Computed values

LDA run on CdSn3S2Se2 (R-3m), -0.5% biaxial strain in the (0001) plane finished: E_strain = 0.440 meV/atom, average of the two in-plane principal stresses (tension taken as positive) = -0.412 GPa
PBEsol run on Hg2SSe (Cm), +1.6% biaxial strain in the (010) plane finished: E_strain = 3.061 meV/atom, average of the two in-plane principal stresses (tension taken as positive) = 1.153 GPa
PBEsol+D3(BJ) run on Bi3SbTe6 (Pm), +3% biaxial strain in the (001) plane, other dimensions held (remark: doubtful: it includes the strain energy of another functional's geometry) finished: E_strain = 42.77 meV/atom
revPBE+D3 run on wurtzite ZnS (P6_3mc, hexagonal), (10-10) biaxial strain, ε = +2% finished: E_strain = 6.444 meV/atom, average of the two in-plane principal stresses (tension taken as positive) = 2.442 GPa
r2SCAN run on GeSn5N8 (F-43m, cubic), under uniaxial strain of +3% in the [001] direction, other dimensions fixed finished: E_strain = 9.766 meV/atom, tension-positive uniaxial stress = 8.440 GPa
PET-OMat-S (machine-learned potential) run on barium zirconium titanium oxide Ba2ZrTiO6 (P4/mmm, tetragonal), uniaxially strained by +2% along [001] finished: E_strain = 3.955 meV/atom, tension-positive uniaxial stress = 4.344 GPa
PBEsol run on CaCsI2Br (Pmmm, orthorhombic), +2% (001) biaxial strain, out-of-plane dimension fixed finished: E_strain = 4.051 meV/atom, average of the two in-plane principal stresses (tension taken as positive) = 0.790 GPa
rVV10 run on TiS2 (P63/mmc), -1% uniaxial strain along [0001] finished: E_strain = 0.348 meV/atom, tension-positive uniaxial stress = -0.523 GPa
PBEsol run on lanthanum platinum boride LaPt3B (P6/mmm, hexagonal), (0001) biaxial strain, ε = -1.6% (remark: doubtful) finished: E_strain = 5.498 meV/atom
PET-OMat-S (machine-learned potential) run on Co3Al5 (Pm), -2% biaxial strain in the (001) plane finished: E_strain = 9.516 meV/atom, average of the two in-plane principal stresses (tension taken as positive) = -6.021 GPa
PET-OMAD-S (machine-learned potential) run on AlGaNAs (P3m1, trigonal), (0001) biaxial strain, ε = -3% finished: E_strain = 15.19 meV/atom, average of the two in-plane principal stresses (tension taken as positive) = -5.639 GPa
PET-OMat-S (machine-learned potential) run on Fe-Pt-Pd-Ni compound Fe4PtPdNi2 (Pmm2, orthorhombic), (100) biaxial strain, ε = -1.5% finished: E_strain = 3.366 meV/atom, average of the two in-plane principal stresses (tension taken as positive) = -2.989 GPa
PBE run on Cd6S3SeTe2 (P3m1), +4.5% biaxial strain in the (0001) plane, other dimensions held finished: E_strain = 31.65 meV/atom, average of the two in-plane principal stresses (tension taken as positive) = 3.631 GPa
LDA run on silver copper selenide Ag2Cu3Se4 (P-43m, cubic), (001) biaxial strain, ε = -1.6% finished: E_strain = 1.016 meV/atom, average of the two in-plane principal stresses (tension taken as positive) = -0.473 GPa
GFN1-xTB (tight binding) run on BN (Fmm2, orthorhombic), (010) biaxial strain, ε = +0.75% finished: E_strain = 3.419 meV/atom, average of the two in-plane principal stresses (tension taken as positive) = 7.720 GPa
SevenNet-l3i5 (machine-learned potential) run on indium aluminum antimonide In3AlSb4 (Pm, monoclinic), uniaxially strained by +2% along [100] finished: E_strain = 1.594 meV/atom, tension-positive uniaxial stress = 0.742 GPa